DFT results

| compound | symmetry | case | theory | remark | result |
|---|---|---|---|---|---|
| Zr2PtNi | Pmn21 | - | PBEsol | - | polycrystalline transverse sound velocity 2.018 km s⁻¹; Debye temperature from elastic constants 261.2 K |
| Rh4Co4Cr | Cm | - | r2SCAN | - | Rh–neighbour distance averaged over the 12 closest atoms 2.623 Å; Co–neighbour distance averaged over the 12 closest atoms 2.614 Å |
| Heusler Co2FeGe | Fm-3m | - | r2SCAN | doubtful: the average over energy may be far from the value at the Fermi level itself, and can even change the other way | N(E) within ~0.4 eV of EF 0.270 states/eV per atom; spin polarisation in the vicinity of the Fermi level 10.48 % |
| ZrHf3C2N2(11-20) slab | R3m | 6.5 Å thick film | HSE06 | doubtful: it includes the strain energy of another functional's geometry | specific surface energy 3.4 J m⁻² |
| Pt2Sn3 | P63/mmc | - | HSE12s | - | N(E) within ~0.4 eV of EF 0.258 states/eV per atom |
| GaInIr2 | P4/mmm | - | r2SCAN | - | N(E) within ~0.4 eV of EF 0.304 states/eV per atom |
| Al2Ga3N3P2(11-20) slab | R3m | 6.8 Å thick film | LDA | - | E_vac − E_VBM 5.3 eV |
| Rh4TiMg3 | P4/mmm | neutral rhodium vacancy, 32-atom supercell | r2SCAN | - | N(E) within ~0.4 eV of EF 0.383 states/eV per atom |